We ran DFT (PBEsol) on the (110) surface of Zn2GeO4 (I-42d) (5.0 Å film) and found that its electron affinity is 5.45 eV.

When the orthorhombic perovskite magnesium metagermanate(100) surface (5.1 Å thick film) is calculated with PBEsol+D3(BJ), the electron affinity is 3.98 eV.

We ran HSEsol on the (110) surface of ZnSnSb2 (I-42d) (4.4 Å film) and found that its electron affinity is 4.22 eV.

We ran rev-vdW-DF2 on a two-dimensional (2D) nanosheet of monoclinic ordered ScSbS1.5Te1.5 (Cm) (N = 2 layers) (remark: doubtful) and found that its electron affinity is 4.52 eV.

We ran DFT-LDA on a two-dimensional (2D) nanosheet of monoclinic In3Se2S (Cm) (N = 2 layers) (remark: doubtful) and found that its electron affinity is 4.67 eV.

When the rhombohedral ordered Sc0.5Al0.5N(11-20) surface (R-3m) (9.1 Å thick film) is calculated with rSCAN, the electron affinity is 2.68 eV.

We ran TPSS on the trigonal ordered CdSe0.5Te0.5(11-20) surface (P3m1) (4.4 Å thick film) and found that its electron affinity is 3.37 eV.

When the monoclinic ordered Hf0.5Ti0.5O2(010) surface (P21/m) (7.3 Å thick film) is calculated with DFT (PBEsol), the electron affinity is 3.98 eV.

When a two-dimensional (2D) nanosheet of monoclinic BiSbSeTe2 (C2/m) (1 layer thick) is calculated with PBE0@PBE, the electron affinity is 3.90 eV.

When the orthorhombic magnesium zinc oxide Mg2ZnO3(001) surface (Immm) (18.1 Å thick film) is calculated with DFT (PBE), the electron affinity is 2.90 eV.

We ran DFT (PBE) on a two-dimensional (2D) nanosheet of GeS (germanium monosulfide) and found that its electron affinity is 3.33 eV.

We ran PBE+D3(BJ) on a two-dimensional (2D) nanosheet of ordered BiSbTe2.5Se0.5 (remark: doubtful) and found that its electron affinity is 4.24 eV.

When the (100) surface of CdHgS2 (Pmn21) (4.2 Å film) is calculated with r2SCAN meta-GGA, the electron affinity is 3.93 eV.

When a two-dimensional (2D) nanosheet of rhombohedral LaYGeI2 (R3m) (N = 2 layers) is calculated with PBE+D3(BJ) (remark: doubtful), the electron affinity is 4.71 eV.

When the (100) surface of Ba2CdAs2 (Cmc21) (4.6 Å film) is calculated with r2SCAN meta-GGA, the electron affinity is 1.27 eV.

We ran HSE06 hybrid DFT on the trigonal B3BiAsSb(11-20) surface (P3m1) (3.7 Å thick film) and found that its electron affinity is 3.64 eV.